First-principles data

hybrid DFT (HSE06) gives the (110) surface of Mo8Ru (space group I4/mmm) (6.6 Å film) a density of states N(E) averaged over approximately EF ± 0.2 eV of 0.782 states/eV per atom.
r2SCAN+rVV10 predicts that the Pd6ZnSi (100) surface (space group I4/mmm, #139) (t_film = 8.1 Å) has a density of states N(E) averaged over approximately EF ± 0.2 eV of 0.536 states/eV per atom.
hybrid DFT (HSE06) predicts that the Cu4Zn3Al2 (10-10) surface (space group P-3m1, #164) (t_film = 3.6 Å) has a density of states N(E) averaged over approximately EF ± 0.2 eV of 0.336 states/eV per atom.
DFT (r2SCAN) gives a (110) film of ScTiCo2 (about 8 Å thick) (remark: doubtful) a density of states N(E) averaged over approximately EF ± 0.2 eV of 0.643 states/eV per atom, a spin polarization near EF of -17.22 % and a largest local magnetic moment (spin contribution) of 1.079 Bohr magnetons.
AM05 gives the MgSc2Au4In (11-20) surface (space group R-3m, #166) (t_film = 4.7 Å) a density of states N(E) averaged over approximately EF ± 0.2 eV of 0.660 states/eV per atom.
rVV10 predicts that a (100) film of CuFeSb (about 8 Å thick) has a density of states N(E) averaged over approximately EF ± 0.2 eV of 0.696 states/eV per atom, a spin polarization near EF of -23.89 % and a largest local magnetic moment (spin contribution) of 2.365 Bohr magnetons.
DFT-PBEsol predicts that a thin film exposing the (100) face of Sc3PdO (roughly 9 angstroms thick, using the ordered phase's crystallographic axes, outermost scandium atoms replaced by indium) has a density of states N(E) averaged over approximately EF ± 0.2 eV of 0.750 states/eV per atom.
vdW-DF3-opt2 predicts that a thin film exposing the (110) face of Ir2Co2NiAl5 (thickness ≈ 8 Å, indexed as {101} in the underlying tetragonal cell, Si substituted for the outermost Al) has a density of states N(E) averaged over approximately EF ± 0.2 eV of 0.498 states/eV per atom.
vdW-DF-C09 predicts that the (010) surface of BaPtBi3 (space group Pmn21) (13.1 Å film) has a density of states N(E) averaged over approximately EF ± 0.2 eV of 0.462 states/eV per atom.
DFT (r2SCAN) gives the SnNi2Se3 (0001) surface (space group P-3m1, #164) (t_film = 10.1 Å) a density of states N(E) averaged over approximately EF ± 0.2 eV of 0.640 states/eV per atom.
vdW-DF2 gives the (10-10) surface of Ti2TaRu6Al3 (space group P-3m1) (3.7 Å film) a density of states N(E) averaged over approximately EF ± 0.2 eV of 1.048 states/eV per atom.
DFT-PBEsol predicts that Zr3TiVN5 (space group Imm2, #44) (remark: not the ground state) has a density of states N(E) averaged over approximately EF ± 0.2 eV of 0.495 states/eV per atom, a spin polarization near EF of 19.97 % and a largest local magnetic moment (spin contribution) of 0.971 Bohr magnetons.
PBEsol+SOC gives a thin film exposing the (10-10) face of BaSr (ca. 11 Å thick, outermost barium exchanged for calcium) a density of states N(E) averaged over approximately EF ± 0.2 eV of 1.527 states/eV per atom.
MS1 gives the SrPd2Bi (010) surface (space group Pna2_1, #33) (t_film = 9.7 Å) a density of states N(E) averaged over approximately EF ± 0.2 eV of 0.511 states/eV per atom.
DFT (r2SCAN) gives the PtPdSi2 (010) surface (space group Pmc2_1, #26) (t_film = 6.0 Å) a density of states N(E) averaged over approximately EF ± 0.2 eV of 0.469 states/eV per atom.
DFT (LDA) gives a thin film exposing the (010) face of Mg2CuNiGe2 (thickness ≈ 12 Å, indexed as {001} in the underlying tetragonal cell, Cd substituted for the outermost Mg) a density of states N(E) averaged over approximately EF ± 0.2 eV of 0.508 states/eV per atom.